| formula | space group | system | method | remark | N–Al bond length at the defect [Å] | total magnetic moment (spin contribution) [Bohr magnetons] |
|---|---|---|---|---|---|---|
| rhombohedral LaAlO3 | R-3c, no. 167 | Hf–N defect pair (Hf_Al–N_O), C1 geometry, q = 0 | r2SCAN meta-GGA | the structure changed as it relaxed | 1.859 | 0 |